First-principles data

| compound | symmetry | functional | remark | result |
|---|---|---|---|---|
| InO$_6$Sr$_2$Ta | C2/m, monoclinic | r2SCAN | - | formation energy -3.00 eV/atom |
| BaInPt$_2$ | R$\bar{3}$m, rhombohedral | r2SCAN | - | lattice constant a 4.657 Å; lattice constant c 16.55 Å; density 10.29 g/cm³; mean distance to the nearest neighbour 2.851 Å |
| CoNi$_2$Pd | R3m, rhombohedral | EAM (force field) | without LO-TO splitting | highest zone-center phonon 292 cm-1 |
| CoCuNi | P3m1, trigonal | optB88-vdW | - | density of states within about 0.2 eV of the Fermi level 1.112 states/eV per atom; mean Fermi velocity 2.882 10⁵ m/s; spin polarisation near the Fermi level -68.95 %; largest spin moment on one atom 1.585 μB |